| compound | case | method | remark | energy of molecular adsorption, with negative values meaning bound [eV] |
|---|---|---|---|---|
| clean copper (111) surface | bis(cyclopentadienyl)dimethylhafnium adsorbed on a full inhibitor layer of 3-hexyne (bound by hexyne → C6H9* + ½ H2; 2.7 per nm²), less one molecule per cell,, 1.48 nm² periodic slab model | r2SCAN+rVV10 | not checked against measurements | -0.99 |
| amorphous HfO₂ with 6.7 OH/nm² | tris(cyclopentadienyl)lanthanum adsorbed on a full inhibitor layer of (dimethylamino)trimethylsilane (bound by SiMe3(NMe2) + H* → SiC3H9* + C2H7N; 2.5 per nm²), less one molecule per cell,, 1.19 nm² periodic slab model | rev-vdW-DF2//r2SCAN+rVV10 | not checked against measurements; one patch of a glass that a learned potential made | -1.09 |
| a-Si₃N₄ surface bearing 4.3 NH₂ groups and 4.3 NH groups per nm² | tris(acetylacetonato)rhodium adsorbed, 2.33 nm² periodic slab model | optB88-vdW//r2SCAN+rVV10 | not checked against measurements; one patch of a glass that a learned potential made; the slab has a lower form | -1.24 |
| clean (100) surface of TiN | Mo(CO)6 adsorbed on a full inhibitor layer of trichloro(propyl)silane (bound by Si(nPr)Cl3 → SiC3H7Cl2* + Cl*; 1.7 per nm²), less one molecule per cell,, 1.78 nm² periodic slab model | r2SCAN+rVV10 | not checked against measurements; its electronic state is in doubt | -1.31 |
| amorphous SiO2 with 4.1 OH per nm², carrying the product of O-H* + Mo(MeCp)(CO)2(NO) → O-Mo(CO)2(NO)* + MeCpH | H2 adsorbed, 1.45 nm² cell | ωB97M-V//r2SCAN+rVV10 | not checked against measurements; one patch of a glass that a learned potential made; the slab has a lower form | -0.34 |
| clean tungsten (110) surface | H2O adsorbed on a full inhibitor layer of butyltrihydroxysilane (bound by Si(nBu)(OH)3 → SiC4H11O3* + ½ H2; 5.4 per nm²), 1.48 nm² periodic slab model | r2SCAN+rVV10 | this method missed its lab check on layers' densities and losses; includes a rearrangement of the surface | -0.53 |
| Si(100)-(2×1), with one H on each dimer atom, carrying the product of Mo(MeCp)(CO)2(NO) → Mo(MeCp)(CO)(NO)* + CO | H2 adsorbed, 1.18 nm² cell | r2SCAN+rVV10 | not checked against measurements | -0.06 |
| (2×1) oxygen-covered Mo(110) surface (½ ML in threefold sites) | tricarbonyl(trimethylenemethane)ruthenium adsorbed on a full inhibitor layer of (dimethylamino)trimethylsilane (bound by SiMe3(NMe2) → SiC3H9* + C2H6N*; 1.1 per nm²), 1.82 nm² periodic slab model | rev-vdW-DF2//r2SCAN+rVV10 | not checked against measurements | -0.55 |
| bare Ru(0001) | dicobalt hexacarbonyl tert-butylacetylene adsorbed on a full inhibitor layer of butanethiol (bound by BuSH → C4H9S* + ½ H2; 5.7 per nm²), 1.57 nm² cell | rev-vdW-DF2//r2SCAN+rVV10 | not checked against measurements | -0.60 |
| clean CoSi₂(111) whose top three atomic planes are Si, Co and Si, in that order | aniline adsorbed, 1.10 nm² periodic slab model | RPBE//r2SCAN+rVV10 | not checked against measurements | -0.05 |
| hydroxylated wurtzite ZnO(0001) (5.6 bridging OH/nm²) | bis(cyclopentadienyl)ruthenium adsorbed, 1.08 nm² periodic slab model | HSE06-D3(BJ)//r2SCAN+rVV10 | not checked against measurements; the polar slab has an unscreened field | -0.83 |
| wz-CoO(0001) with 5.7 bridging OH nm⁻², as a model of the native oxide on cobalt | tricarbonyl(trimethylenemethane)ruthenium adsorbed on a full inhibitor layer of aniline (bound by aniline + OH* → C6H6N* + H2O; 3.6 per nm²), less one molecule per cell,, 1.40 nm² periodic slab model | rev-vdW-DF2//r2SCAN+rVV10 | not checked against measurements; this method nearly closes the oxide's gap | -0.57 |
| OH-terminated a-MoO₃ (4.1 OH/nm²) as a model for molybdenum native oxide | tetrakis(dimethylamido)hafnium adsorbed on a full inhibitor layer of bis(dimethylamino)dimethylsilane (bound by SiMe2(NMe2)2 + H* → SiC4H12N* + C2H7N; 2.0 per nm²), less one molecule per cell,, 1.46 nm² periodic slab model | r2SCAN+rVV10 | not checked against measurements; one patch of a glass that a learned potential made | -2.11 |
| amorphous WO3 with 4.1 OH per nm² (a model of tungsten's native oxide), carrying the product of MoF6 → MoF5* + F* | H2 adsorbed, 1.46 nm² periodic slab model | ωB97M-V//r2SCAN+rVV10 | not checked against measurements; one patch of a glass that a learned potential made; the precursor's own reaction is doubtful | -0.15 |
| θ-TaN(0001), with a full layer of NH in the places of the next N | (dimethylamino)trimethylsilane adsorbed, 0.89 nm² cell | rev-vdW-DF2//r2SCAN+rVV10 | not checked against measurements; a structure isn't fully relaxed; its electronic state is in doubt | -0.58 |